DFT results

According to transition-state theory on rev-vdW-DF2//r2SCAN+rVV10, the reaction O-[C4H12NSi]* + Hf(NO3)4 → O-Hf(NO3)3* + [C4H12NSi]NO3 at a full inhibitor layer of bis(dimethylamino)dimethylsilane (bound by SiMe2(NMe2)2 + H* → SiC4H12N* + C2H7N; 2.1 per nm²) on amorphous SiO₂ with 4.1×10¹⁴ OH/cm² (1.45 nm² slab cell, gas phase at 10 Pa) (remark: not checked against measurements; one patch of a glass that a learned potential made; the slab has a lower form; with estimated vibrations) has a log10 of the rate constant of the reaction from the adsorbed state in s⁻¹ (250 °C) of -12.1.
At the rev-vdW-DF2//r2SCAN+rVV10 level, the etch step CH3F(g) → CH3 (on 3 Mo) + F (on 3 Mo) (CH3F breaking its C-F bond) on pristine Mo(110) surface (surface area of 1.12 nm² per cell) (remark: not checked against measurements; its electronic state is in doubt) shows an adsorption energy before reaction (negative if bound) of -0.33 eV.
According to DFT-r2SCAN, the Oᵢ-Al_Si complex in Si-I (charge +1, C2v symmetry, local vibrational mode: the highest of 3, shared by the defect's O and Al) has a share of the mode's kinetic energy (on the defect's O) of 0.64, a share of the mode's kinetic energy (on the defect's Al) of 0.33 and an angle of the motion from a ⟨100⟩ direction (for the defect's O) of 1 degrees.
At the CCSD(T)//ωB97X-D3(BJ) level, the gas-phase dissociative electron attachment e⁻ + AlCl(NEt2) → AlCl⁻ + NEt2 (remark: not checked against measurements) shows a thermochemical threshold energy at 0 K of 1.74 eV.
According to DFT-PBEsol, randomly distributed Mo vacancies in MoSi₂ (molybdenum silicide) (I4/mmm) (c = 5.8/100 per lattice site, or 17% relative to Mo sites only) has a density of 5.74 g/cm³ and a volume change from the perfect crystal with as many sites (uncertain by 0.5 points or more) of -1.5 %.
At the r2SCAN+rVV10 level, a freestanding Hf₀.₅Zr₀.₅O₂ membrane with (101) faces and 8 cation layers, derived from the polar oIII polymorph (Pca2_1) (polar axis c, Hf and Zr in alternate planes, with 1 × (O replaced by N on the positive face and H⁺ added on the negative face) per 37 Å² cell) (remark: not checked against measurements) shows a mean bond length of O bound to 2 cations (at the polarization's positive face) of 2.01 Å, a mean Bader charge of O bound to 2 cations (at the polarization's positive face) of -1.29 e, a mean bond length of O bound to 3 cations (at the polarization's positive face) of 2.15 Å and a mean Bader charge of O bound to 3 cations (at the polarization's positive face) of -1.33 e.
According to r2SCAN+rVV10, AlN (wurtzite), Li content 8.33% and Ta content 8.33% of cation sites (0 GPa, Al₄₀Li₄Ta₄N₄₈ quasirandom supercell, single configuration) has an effective coordination number of N of 3.9 and a mean bond length of N of 1.903 Å.
According to HSE06 (partly with r2SCAN force constants) + T-matrix and Boltzmann transport, interstitial N in zinc-blende GeSi (F-43m) (ordered model, charge -1, no free-carrier scattering, 1e20 defects/cm³) (remark: the same calculation in r2SCAN missed its lab check on dopants that give free carriers; from a small supercell, whose images affect the defect strongly; the real, disordered material conducts heat much less well) has a mean phonon-defect scattering rate (0.5 THz) of 0.025 ns⁻¹, a mean phonon-defect scattering rate (1 THz) of 0.49 ns⁻¹, a mean phonon-defect scattering rate (1.5 THz) of 3.9 ns⁻¹, a mean phonon-defect scattering rate (2 THz) of 34 ns⁻¹, a mean phonon-defect scattering rate (3 THz) of 76 ns⁻¹ and a mean phonon-defect scattering rate (4 THz) of 57 ns⁻¹.
According to r2SCAN+rVV10, polar orthorhombic (Pca21) Hf0.5Zr0.5O2 with Ba on 6.25% of the cation sites and compensating vacancies on 3.12% of the O sites ((001) film at -2% biaxial strain, one quasi-random Hf15Zr15Ba2O62 cell) has a volume per cation site of 33.24 Å³, a mean polar displacement of the anions from their fluorite sites of 0.315 Å and a mean in-plane stress (positive if tensile) of -8.6 GPa.
At the scalar-relativistic LDA level, the isolated neutral B–Se diatomic system (lowest state found, E(AB) − E(A) − E(B)) (remark: not checked against measurements) shows an interaction energy (0.8 Å apart) of 79.39 eV, an interaction energy (0.9 Å apart) of 49.28 eV, an interaction energy (1 Å apart) of 29.07 eV, an interaction energy (1.1 Å apart) of 15.43 eV, an interaction energy (1.2 Å apart) of 6.434 eV and an interaction energy (1.3 Å apart) of 0.706 eV.
At the RPBE on r2SCAN geometries level, vacancy-mediated migration of Mn in RuAl intermetallic (Pm3̄m) (substitutional on the Ru site, paired with V_Ru) (remark: the same calculation in r2SCAN missed its lab check; an upper bound) shows an activation energy of diffusion at a fixed vacancy concentration of 2.06 eV.
At the rev-vdW-DF2 level, the H-transfer step from adsorbed CH₃CH(CH₃)N to the Cu(111) surface, CH₃CH(CH₃)N* → CH₃C(CH₃)N* + H* shows a C-H distance in the transition state (breaking bond) of 1.57 Å, a magnitude of the transition state's imaginary frequency (rigid slab) of 1018 cm-1, a net Bader charge on the adsorbate in the transition state of -0.69 e and a zero-point correction to the forward barrier of -0.19 eV.
According to PBEsol at r2SCAN's lattice, C on Si's site next to Hf on Si's site in beta-Si3N4 (P63/m) (charge +1, C1 symmetry, local vibrational mode: the 2nd highest of 3) has a harmonic wavenumber of 1297 cm-1.
At the HSE06 on r2SCAN geometries level, an O atom (bonded to 1 In, 1 Ga and 1 Zn; 3.11 Å from the defect) at interstitial H (charge -1; as H on metal; nearest metals Ga at 1.6 Å, Ga at 2.0 Å, In at 2.6 Å, Zn at 3.5 Å and Zn at 3.5 Å) in amorphous InGaZnO₄ cooled from the melt at 270 K/ps (remark: such values missed their lab check; a learned potential made the glass; usually not the lowest form at this charge) shows a quadrupole coupling C_Q of ¹⁷O of 4.83 MHz.
At the transition-state theory on optB88-vdW//r2SCAN+rVV10 level, the reaction O-H* + Hf(NEtMe)4 → O-Hf(NEtMe)3* + HNEtMe (Hf(NEtMe)4 = tetrakis(ethylmethylamido)hafnium) at a full inhibitor layer of (dimethylamino)trimethylsilane (bound by SiMe3(NMe2) + H* → SiC3H9* + C2H7N; 2.5 per nm²), less one molecule per cell, on amorphous HfO₂ with 6.7×10¹⁴ OH/cm² (1.19 nm² slab cell, gas phase at 10 Pa) (remark: not checked against measurements; one patch of a glass that a learned potential made; the top may be a constrained point on the way into the layer; with estimated vibrations) shows a log10 of the reverse rate constant in s⁻¹ (250 °C) of 3.4 and a log10 of the reaction probability per collision (250 °C) of -5.8.
At the HSE06-D3//r2SCAN+rVV10 level, ZnMe2 adsorbed on hydroxylated wurtzite ZnO(0001), with 5.6 bridging OH per nm² (coverage 0.92 per nm², reacted: split into ZnCH3 (on O) and CH3 (on Zn), 1 Zn-C bond opened) (remark: not checked against measurements; the slab has an unscreened polarization field; other products may be lower) shows a reactive adsorption energy from the gas (negative if exothermic) of -1.79 eV.